* ZnTiO3 [P-1], -1% biaxial strain in the (001) plane: DFT (r2SCAN) static dielectric constant ε0 14.0; vs experiment: unstrained ZnTiO3 (R-3): static permittivity 19 (ceramic, at 10 GHz)
* Na2AuH5 [I4mm]: DFT (r2SCAN) static dielectric constant ε0 7.7
* Cs₃H₂F [Immm, no. 71], +0.75% biaxial strain in the (001) plane: DFT (r2SCAN) static dielectric constant ε0 9.4
* PtZnC4N4 [P42/mcm]: DFT (r2SCAN) static dielectric constant ε0 3.4
* La₂HfZrO₇ [Cm, no. 8], at 10 GPa: DFT-PBEsol static dielectric constant ε0 24.7
* Ba5SeS3Te [Cm]: DFT-PBEsol static dielectric constant ε0 16.3
* BaCaBiSbO₆ [R3, no. 146]: r2SCAN+D3(BJ) static dielectric constant ε0 22.7
* vacancy-ordered double perovskite rubidium hexachlorotitanate [Fm3̄m, no. 225]: DFT-PBEsol static dielectric constant ε0 8.1
* zinc-blende beryllium sulfide, at 4.5 GPa: DFT (LDA) static dielectric constant ε0 7.0
* BeCdHgZnS₄ [Pm, no. 6]: DFT-PBEsol (remark: doubtful) static dielectric constant ε0 11.8
* LiScAlBiO₆ [R3, no. 146]: DFT (r2SCAN) static dielectric constant ε0 14.3
* barium trisulfide (BaS₃) [Aea2, no. 41], +2.4% uniaxial strain along [010]: DFT-PBEsol (remark: doubtful) static dielectric constant ε0 9.6
* Ca₃LaY₃O₉ [R3, no. 146]: DFT (r2SCAN) static dielectric constant ε0 16.9
* Cs₂Al₂P₂S [C2/m, no. 12]: DFT-PBEsol static dielectric constant ε0 10.9
* Ag₂Li₂ZrO₄ [C2/m, no. 12]: DFT-PBEsol static dielectric constant ε0 19.7
* ordered Al₀.₅In₀.₅N [P4̄m2, no. 115], +3% uniaxial strain along [100]: DFT-PBEsol (remark: doubtful) static dielectric constant ε0 11.2
* Ba₂GaO₃Cl [P4/nmm, no. 129]: DFT-PBEsol static dielectric constant ε0 17.0
* Cs2Al2Sb2S [C2/m]: DFT-PBEsol (remark: doubtful) static dielectric constant ε0 11.6
* Rb₂AuH₅ [I4mm, no. 107]: DFT-PBEsol static dielectric constant ε0 6.3
* Cs₂NaGaH₆ [Fm3̄m, no. 225], on the lattice of Cs2NaInH6: DFT-PBEsol (remark: doubtful) static dielectric constant ε0 13.4
* K₂HfH₆ [P6̄2m, no. 189], +1.5% biaxial strain in the (0001) plane: BLYP static dielectric constant ε0 8.2
* Lu2C3N6 [R32], +1.5% biaxial strain in the (10-10) plane: DFT-PBEsol static dielectric constant ε0 9.2
* lithium thioantimonate (Li₃SbS₄) [P4̄3m, no. 215], +1% biaxial strain in the (001) plane, other dimensions held: DFT-PBEsol (remark: doubtful) static dielectric constant ε0 7.1
* Cs₃PS₃ [R3m, no. 160], -1.5% uniaxial strain along [1-100]: DFT (r2SCAN) static dielectric constant ε0 8.7